hexagonal LuLaO₃ (space group P6₃/mmc) / PBEsol / lowest zone-center optical phonon frequency (negative if imaginary): 57.81 cm⁻¹ / average ε∞: 4.279 / mean long-wavelength refractive index: 2.068 / optical anisotropy Δn (ne − no): -0.036
rhombohedral AuNa₅Sb₂ (space group R3̄m) / MACE-MPA-0 (machine-learned potential) / lowest zone-center optical phonon frequency (negative if imaginary): 36.35 cm⁻¹
trigonal ordered Sc₀.₅Al₀.₅N (space group P3m1) / PET-OMAD-S (machine-learned potential) / lowest zone-center optical phonon frequency (negative if imaginary): 199.4 cm⁻¹
monoclinic ordered TiSi₀.₅Ge₀.₅ (space group P2/m) / PBE / lowest zone-center optical phonon frequency (negative if imaginary): 88.66 cm⁻¹
hexagonal ordered W₀.₅Mo₀.₅S₂ (space group P6̄m2), biaxial ε∥ = +1%, (0001) plane / GFN1-xTB (tight binding) (remark: doubtful: it relaxed to a cell whose proportions differ from the given one's by over 8%) / lowest zone-center optical phonon frequency (negative if imaginary): 22.86 cm⁻¹
HfTiCN (space group P4/mmm) / PET-OMAD-S (machine-learned potential) / lowest zone-center optical phonon frequency (negative if imaginary): 219.8 cm⁻¹
rhombohedral ZnGeN₂ (space group R3m), P = 6 GPa / PET-OMAD-S+D3(BJ) (machine-learned potential) / lowest zone-center optical phonon frequency (negative if imaginary): 113.1 cm⁻¹
rhombohedral HgCdSSe (space group R3m), (0001) plane strained biaxially by -3%, remaining dimensions unchanged / revPBE / lowest zone-center optical phonon frequency (negative if imaginary): 17.58 cm⁻¹